Ti2NbCo8Al (Fmmm), -1% biaxial strain in the (001) plane | HSE06 | computed electronic band gap 0.0 eV
orthorhombic RhNiAgIn3 (Amm2, No. 38), -2% equibiaxial strain in (001) | r2SCAN | computed electronic band gap 0.0 eV
orthorhombic Cu4Ge2Se3S3 (Pmm2, No. 25), Pmm2-type order, 56% pairs of dissimilar atoms | PBEsol | reflectance (589 nm) 28.93 % | refractive index at a wavelength of 589 nm 2.988 | extinction coefficient k at 589 nm 0.957 | refractive index at a wavelength of 193 nm 2.184 | extinction coefficient k at 193 nm 1.738
rhombohedral Hf3TiO8 (R-3m, No. 166), P = 4 GPa | PBEsol | computed direct gap E_g,dir 2.058 eV
tetragonal Sr3TiPbO7 (I4mm, No. 107) | PBEsol | CBM effective mass 0.51 m_0
rhombohedral CoIn2GeO6 (R3, No. 146) | PBEsol | density of states within about 0.2 eV of the Fermi energy 0.312 states/eV per atom | near-E_F spin polarization -98.47 % | highest spin moment of any atom 2.557 Bohr magnetons
tetragonal CaCoGe (P4/nmm, No. 129), P = 3 GPa | HSE12s | computed electronic band gap 0.0 eV
BaSbO3 (C2/m) | vdW-DF2 | enthalpy of formation -2.3 eV/atom